First-principles data

When MgSnF6 (P-31c) is calculated with SevenNet-0 (machine-learned potential), the frequency of the lowest Γ-point optical mode (negative values denote imaginary frequencies) is 81.64 1/cm.

When Mn1 Nb1 Pd6 (P4/mmm) is calculated with MACE-MPA-0 (machine-learned potential), the frequency of the lowest Γ-point optical mode (negative values denote imaginary frequencies) is 88.95 1/cm.

When Ta1 Ti6 Zr1 (Amm2) is calculated with PBEsol, the frequency of the lowest Γ-point optical mode (negative values denote imaginary frequencies) is 65.45 1/cm.

When COS (R3m) (at 4.5 GPa) is calculated with rev-vdW-DF2, the frequency of the lowest Γ-point optical mode (negative values denote imaginary frequencies) is 172.0 1/cm.

When wurtzite HgTe (P63mc) (on the lattice of CdTe) is calculated with PET-MAD-S 1.6+D3(BJ) (machine-learned potential), the frequency of the lowest Γ-point optical mode (negative values denote imaginary frequencies) is 19.77 1/cm.

We ran HSE06 on KCuH3 (P63/mmc) and found that its frequency of the lowest Γ-point optical mode (negative values denote imaginary frequencies) is 75.37 1/cm.

When a freestanding sheet of S1 Se1 Ta1 (+3% uniaxial strain along a shortest lattice vector, other dimensions held) is calculated with PET-OMat-S (machine-learned potential), the frequency of the lowest Γ-point optical mode (negative values denote imaginary frequencies) is 153.4 1/cm.

We ran MACE-MPA-0 (machine-learned potential) on ordered In0.5Ga0.5P0.5As0.5 (Pmn2_1) and found that its frequency of the lowest Γ-point optical mode (negative values denote imaginary frequencies) is 63.43 1/cm.

When Ag2 Ge1 Hg1 S2 Se2 (Fmm2) is calculated with PBEsol, the frequency of the lowest Γ-point optical mode (negative values denote imaginary frequencies) is 16.63 1/cm.

When Ba1 P2 Ta1 (R-3m) is calculated with HSE06, the frequency of the lowest Γ-point optical mode (negative values denote imaginary frequencies) is 78.96 1/cm.

When In1 N1 is calculated with PET-OMat-S+D3(BJ) (machine-learned potential), the frequency of the lowest Γ-point optical mode (negative values denote imaginary frequencies) is 90.72 1/cm.

When Co12 Cr1 Sn3 (P4/mmm) is calculated with SevenNet-l3i5 (machine-learned potential), the frequency of the lowest Γ-point optical mode (negative values denote imaginary frequencies) is -102.5 1/cm.